Simulation summary

* NiNb2O6 (space group P42/mnm): N12 (remark: doubtful: it includes the strain energy of another functional's geometry) relative energy vs. Cmmm ordering -34.04 meV/atom